| Crystal | Theory | Remark | Result |
|---|---|---|---|
| Lu (10-10)/ScB12 (100), fit 3 | r²SCAN+rVV10 | - | ideal work of separation (W_sep) 4.48 J m⁻²; minimum interfacial distance 2.28 Å; work function of Lu minus that of ScB12 -1.47 eV |
| Lu (0001)/Na2O (111) | r²SCAN+rVV10 | this method failed a lab check: work of separation | ideal work of separation (W_sep) 1.05 J m⁻² |